compound & space group & case & functional & remark & result \\
\hline
(101) surface of α-cristobalite SiO2 with 4.9 Q³ silanols/nm² & - & band of the antisymmetric C-H stretch of CH2 bonded to C and Zn (one mode per cell) at the reacting site after the step O-SiMe3* + ZnEt2 → O-ZnEt* + SiMe3Et (earlier: SiMe3(NMe2) binds at O-H and loses NMe2 as HNMe2), 1.6 nm² cell & r2SCAN+rVV10 & the product may have lower forms & average length of the stretching bonds 1.097 Å; Cartesian interatomic force constant along the bond 29.1 eV/Å² \\
reaction Ni(iPr-amd)2* → Ni(iPr-amd)* + iPr-amd* on Ni/Si-terminated NiSi(111) precovered with 0.6 iPr-amd per nm² & - & 1.54 nm² cell, iPr-amd: N,N'-diisopropylacetamidinate & harmonic transition-state theory on RPBE//rev-vdW-DF2 & the surface itself rearranges; the layer rearranges into a higher form than its reference, and a lower one may exist; DFT didn't follow the whole path; may be too fast, as any rise to the separated fragments isn't counted; the reactant is unbound in this method, so this means little & log10(kf/s⁻¹) at 200 °C 1.2; log10(kf/s⁻¹) at 300 °C 3.4; log10(kf/s⁻¹) at 400 °C 4.8 \\
β-phase PbF2(111) & - & ligand transfer F* + SiHCl(CH3)2 → Cl* + SiHF(CH3)2, which hands Cl to a top Pb atom (originally bonded to 7 F), 1.35 nm² cell & RPBE//r2SCAN+rVV10 & not checked against measurements; may include a rearrangement of the surface & reaction energy to the adsorbed products, referenced to the separated reactants, excluding desorption 0.08 eV \\
SiH2Cl adsorbate on Co/Si-terminated CoSi(100) with a preadsorbed iPr-dad density of 0.6 nm⁻² & - & 1.56 nm² cell, iPr-dad: 1,4-diisopropyl-1,4-diazabutadiene & rev-vdW-DF2 & this method missed its lab check on clean surfaces & ΔEf (vs. SiH4(g), HCl(g), H2(g)) -2.43 eV \\
rutile germanium dioxide & P4_2/mnm, no. 136 & Si_Ge–Al_Ge complex, in its lowest form at each charge & HSE06 hybrid DFT & the supercell may bias an open shell's anisotropy; not checked against measurements & lowest eigenvalue of the elastic dipole tensor in charge state 0 (positive for lattice expansion) -9.8 eV; intermediate eigenvalue of the elastic dipole tensor in charge state 0 (positive for lattice expansion) -6.7 eV; largest principal value of the elastic dipole tensor in charge state 0 (positive for lattice expansion) -4.0 eV \\
heavily doped GaSb (F-43m) with 3.12% substitution of Sb by Se ([Se] = 5.5×10²⁰ cm⁻³) & - & periodic array of neutral dopants, at the undoped r2SCAN+rVV10 lattice, no spin-orbit coupling & LAK on r2SCAN geometries & not checked against measurements & ratio of free-electron concentration to dopant concentration 1 \\
reactant complex of the gas-phase abstraction Cu(iPr-amd) + NH2 → Cu(CH3CH(CH3)NC(CH3)NC(CH3)CH3) + NH3 & - & doublet; iPr-amd: N,N'-diisopropylacetamidinate & ωB97X-D3(BJ) & - & relative entropy at 298 K and 1 bar (vs. separated reactants) -143.9 J/(mol K); r_Cu–N (extra reactant–reactant bond) 1.78 Å; Mayer bond order of the additional Cu–N bond between the two reactants 1.07; bond length d_N–N of the additional intermolecular bond between the reactants 3.58 Å; Mayer bond order of the additional N–N bond between the two reactants 0.13; Hirshfeld fragment charge (first reactant) 0.24 e \\
wet-etch step in which H3PO4 in water breaks the Sn-O bond of the SnO2 cluster model Sn(OH)F2-OSn(OH)3 & - & 3 further explicit waters, etchant at 1 mol/L, a path on which the metal first binds the new group & r2SCAN-D4/SMD//B3LYP-D4 & this method missed its lab check; the change with temperature is unreliable; rough, as its top isn't a saddle; the metal has fewer neighbors than in many solids, so may react far more easily than its film; the metal may hold too few waters; ωB97M-V's barriers on metals are below measured ones; forms with a further bridge, which can be much lower, were left out & log10(k_Eyring/s⁻¹) per bond at 80 °C with 1 mol/L etchant 5.8; log10(k_Eyring/s⁻¹) per bond at 160 °C with 1 mol/L etchant 7.2 \\